Simulation summary

When Ni_{Rh} in Rh2CaBa3O9 (space group P-3m1, no. 164) (1/4 substitution) is calculated with HSE06 hybrid DFT (remark: doubtful: the cell isn't fully relaxed), the substitution energy is 0.7 eV.

We ran PBEsol+DMFT on Ti_{Fe} in FeCo (space group P-6m2, no. 187) (1/18 substitution) and found that its highest long-lived on-site d-electron moment in the paramagnetic (PM) phase is 1.650 μB and its largest unscreened (instantaneous) d-shell local moment is 2.343 μB.

When AlPd5Nb (space group P4/mmm, no. 123) is calculated with HSE06 hybrid DFT, the density of states within about 0.4 eV of the Fermi energy is 0.289 states/eV per atom.

We ran rev-vdW-DF2 on a (110) surface slab of Pd2Ba3Ge4 (ca. 8 Å thick, in the ordered crystal's own setting) and found that its density of states within about 0.2 eV of the Fermi energy is 0.670 states/eV per atom.

We ran GGA-PBEsol on MgCdZnTe3 (space group Imm2) and found that its harmonic average of the effective mass of holes over crystal directions is 0.256 m_e, its arithmetic mean of the Voigt and Reuss shear moduli is 15.27 GPa, its Hill Young's modulus EH is 40.85 GPa, its isotropic Poisson ratio (VRH) is 0.338 and its isotropic aggregate VP is 3.496 km/s.

We ran GGA-PBEsol on In4Au4AgPd3 (space group P3m1, no. 156) and found that its average volume per atom is 18 A^3/atom.

When Zn substituting for Ge in W3Mo2Ge2Si8 (space group C2/m) (1 in 6) is calculated with r2SCAN meta-GGA, the density of states within about 0.4 eV of the Fermi energy is 0.202 states/eV per atom.

When neutral Cd_{i} in Cd4CsP3 (space group P4/mmm, no. 123) (calculated in a cell of 32 atoms) is calculated with HSE06 hybrid DFT, the computed largest gap near EF is 0.625 eV and the computed E_gap (HOMO-LUMO) is 0.000 eV.

We ran rVV10 on BiSb3P4S4 (space group P1) and found that its harmonic average of the effective mass of holes over crystal directions is 0.361 m_e, its arithmetic mean of the Voigt and Reuss shear moduli is 12.11 GPa, its Hill Young's modulus EH is 30.54 GPa, its highest Γ-point phonon frequency of the simulation cell is 433.1 cm-1, its mixing enthalpy with respect to P1 SbPS and P1 BiPS is 2.368 meV atom⁻¹ and its isotropic Poisson ratio (VRH) is 0.262.

We ran GGA-PBEsol on Pd7Sc3 (space group C2/m, no. 12) and found that its formation enthalpy is -0.9 eV per atom.

When the (101) surface of Al5Co4Mn (space group P4/mmm, no. 123) (11.1 Å slab) is calculated with r2SCAN meta-GGA (remark: doubtful), the average nearest-neighbor distance ⟨dNN⟩ is 2.443 angstrom, the slab thickness d between the centres of the outermost atoms is 10.65 angstrom and the minimum nearest-neighbour distance is 2.355 angstrom.

We ran HSE12 on ZnTa3C2 (space group P63/mmc, no. 194) and found that its density of states within about 0.4 eV of the Fermi energy is 0.273 states/eV per atom.

When the (001) surface of Al3Ag7 (space group P-1, no. 2) (14.0 Å slab) is calculated with r2SCAN meta-GGA (remark: doubtful: it includes the strain energy of another functional's geometry), the γ_surf is 1.2 J m⁻².

We ran PET-OMat-S (machine-learned potential) on Ti3Cu8 (space group C2/m, no. 12) and found that its average volume per atom is 13 A^3/atom.

We ran r2SCAN meta-GGA on a (11-20) surface slab of ZnCuPt2Sc4 (~9 Å slab cut parallel to {110} of the cubic parent structure, with Fe occupying the outermost Cu sites) and found that its WF is 3.7 eV.

We ran GGA-PBEsol on neutral V_{Co} in Co2WTi3 (space group P4/mmm, no. 123) (pure-element reservoirs, 24-atom supercell) and found that its E_f is 1.9 eV.

We ran HSE06+D3 on a 2D form of InSbSTe2 (space group Pm, no. 6) (2 layers thick) and found that its computed minimum direct band gap is 0.780 eV.

When Ag_{Au} in delta-SnAu (space group P63/mmc, no. 194) (doped with 12.5% silver) is calculated with WC, the density of states within about 0.4 eV of the Fermi energy is 0.375 states/eV per atom.

We ran rVV10 on PrOI (space group Cmme, no. 67) and found that its max. atomic spin moment ms is 1.888 μB.

When Ga4Ca (space group I4/mmm, no. 139) is calculated with HSE06 hybrid DFT, the computed electronic band gap is 0.0 eV.

When Sb2TeSe4 (space group C2/m, no. 12) is calculated with rev-vdW-DF2, the harmonic average of the effective mass of holes over crystal directions is 0.236 m_e, the arithmetic mean of the Voigt and Reuss shear moduli is 10.54 GPa, the Hill Young's modulus EH is 25.38 GPa, the highest Γ-point phonon frequency of the simulation cell is 216.9 cm-1 and the isotropic Poisson ratio (VRH) is 0.204.

When the (010) surface of CuAgCs2O4 (space group Amm2, no. 38) (13.0 Å slab) is calculated with HISS, the conduction band minimum below the vacuum level is 2.1 eV.

We ran r2SCAN meta-GGA on PtYCa2Sr (space group P2/m, no. 10) and found that its density of states within about 0.4 eV of the Fermi energy is 0.738 states/eV per atom.

We ran GGA-PBEsol on a (100) surface slab of Ga2Sc4O (ca. 8 Å thick, in the ordered crystal's own setting) and found that its density of states within about 0.2 eV of the Fermi energy is 0.842 states/eV per atom.